Simulation summary

Crystal & Space group & Case & Functional & Remark & Result \\
\hline
PdGaO2 (palladium gallium oxide) & P6_3/mmc & - & SCAN & - & average DOS within approximately ±0.4 eV of the Fermi level 0.125 states/eV per atom \\
YPt3Ga4 & P4/mmm & neutral Y vacancy, 32-atom cell & r2SCAN meta-GGA & - & average DOS within approximately ±0.4 eV of the Fermi level 0.445 states/eV per atom \\
L12 Pd3Ti & Pm-3m & substitutional Fe on the Ti site (FeTi), 1 of 8 replaced & HSE06 hybrid DFT & doubtful & average DOS within approximately ±0.4 eV of the Fermi level 0.182 states/eV per atom \\
AuCu & P-3m1 & Ag substituting for Cu, 1 in 18 & r2SCAN+rVV10 & - & average DOS within approximately ±0.4 eV of the Fermi level 0.297 states/eV per atom \\
HfPdTe4 & P-3m1 & I substituting for Te (next to 3 Pd), 1 in 16 & HSE06 hybrid DFT & - & average DOS within approximately ±0.4 eV of the Fermi level 0.335 states/eV per atom \\
Sc3VRu4 intermetallic & P4/mmm & substitutional La on the Sc site (La(Sc)) (14-fold site), 1 of 12 replaced & r2SCAN+SOC & - & average DOS within approximately ±0.4 eV of the Fermi level 0.515 states/eV per atom \\
NbWIr2 intermetallic & Pmmm & neutral vacant W site (VW), supercell size: 32 atoms & HSE06 hybrid DFT & - & average DOS within approximately ±0.4 eV of the Fermi level 0.574 states/eV per atom \\
LaRhSi (lanthanum rhodium silicide) & P2_13 & substitutional Ga on the Si site (GaSi), 1 of 8 replaced & DFT (PBEsol) & - & average DOS within approximately ±0.4 eV of the Fermi level 0.550 states/eV per atom \\
ScHfMn4 & F-43m & Re substituting for Mn, 1 in 16 & TASK & doubtful & average DOS within approximately ±0.4 eV of the Fermi level 0.869 states/eV per atom; spin polarization P close to the Fermi level -41.03 %; total magnetic moment per cell 33.48 Bohr magnetons; highest spin magnetic moment among all atomic sites 3.042 Bohr magnetons \\
TaWN2 & P3m1 & Se substituting for N (next to 4 W), 25% Se & DFT-LDA & - & average DOS within approximately ±0.4 eV of the Fermi level 0.446 states/eV per atom \\
YIrZn intermetallic & P31m & substitutional Gd on the Y site (GdY), 1 of 9 replaced & optPBE-vdW & - & average DOS within approximately ±0.4 eV of the Fermi level 0.474 states/eV per atom; spin polarization P close to the Fermi level -1.04 %; total magnetic moment per cell 7.023 Bohr magnetons; highest spin magnetic moment among all atomic sites 6.762 Bohr magnetons \\
W3TaMo2Al2 & Pmm2 & - & HSE06 hybrid DFT & - & average DOS within approximately ±0.4 eV of the Fermi level 0.261 states/eV per atom; isotropic shear modulus μ (Hill approximation) 141.7 GPa; Young's modulus (Voigt–Reuss–Hill average) 357.8 GPa; highest zone-center phonon frequency of the computed cell 358.5 cm^-1; energy relative to the composition-weighted average of W3Mo3Al2 and W3Ta3Al2 in their Pmm2 forms -27.07 meV atom⁻¹; ν_VRH 0.262 \\
Ag15HgAl8 intermetallic & C2/m & - & r2SCAN+D4 & - & average DOS within approximately ±0.4 eV of the Fermi level 0.239 states/eV per atom \\
ZnIn2 intermetallic & Fm-3m & - & r2SCAN meta-GGA & doubtful & average DOS within approximately ±0.4 eV of the Fermi level 0.295 states/eV per atom \\
Nb4CrFeB4 (niobium chromium iron boride) & P4/m & - & OFR2 & - & average DOS within approximately ±0.4 eV of the Fermi level 0.386 states/eV per atom; spin polarization P close to the Fermi level 16.69 %; highest spin magnetic moment among all atomic sites 1.865 Bohr magnetons; energy relative to the composition-weighted average of Nb2FeB2 and Nb2CrB2 in their P4/mbm forms -4.754 meV atom⁻¹ \\
AgPd5Al9 intermetallic & R3 & - & HSE06 hybrid DFT & - & average DOS within approximately ±0.4 eV of the Fermi level 0.183 states/eV per atom; energy relative to the composition-weighted average of Ag2Al3 and Pd2Al3 in their P-3m1 forms -21.16 meV atom⁻¹ \\
Ge4Si9C & Cm & neutral Ge vacancy (next to 1 Ge and 3 Si), 28-atom cell & AM05 & doubtful: a label or description may not fit the structure that was computed & average DOS within approximately ±0.4 eV of the Fermi level 0.206 states/eV per atom \\
Y2Zn2In & P4/mbm & neutral In-on-Y antisite, 30-atom cell & r2SCAN meta-GGA & - & average DOS within approximately ±0.4 eV of the Fermi level 0.619 states/eV per atom \\
Hf4SnC2Se & P-6m2 & Cl substituting for Se, 1 in 4 & MS0 & - & average DOS within approximately ±0.4 eV of the Fermi level 0.294 states/eV per atom \\
TaW5Mo2 intermetallic & Pbam & neutral antisite W on the Mo sublattice (WMo), supercell size: 32 atoms & HSE06 hybrid DFT & - & average DOS within approximately ±0.4 eV of the Fermi level 0.330 states/eV per atom \\
Ag2MgTeSe4 & Imma & neutral antisite Se on the Ag sublattice (SeAg) (site 1 of 2), supercell size: 32 atoms & BLYP & doubtful & average DOS within approximately ±0.4 eV of the Fermi level 0.300 states/eV per atom \\
Sc8BiSb5 (scandium bismuth antimonide) & I-4 & substitutional Pb on the Sb site (PbSb) (site 1 of 2), 1 of 10 replaced & AM05 & - & average DOS within approximately ±0.4 eV of the Fermi level 0.959 states/eV per atom \\
W2N3 (tungsten nitride) & P6_3/mmc & substitutional Nb on the W site (NbW), 1 of 16 replaced & rVV10 & - & average DOS within approximately ±0.4 eV of the Fermi level 0.405 states/eV per atom \\
GeSiC & Cm & substitutional P on the C site (PC) (site 1 of 2), 1 of 12 replaced & r2SCAN+D3(BJ)-ATM & - & average DOS within approximately ±0.4 eV of the Fermi level 0.119 states/eV per atom \\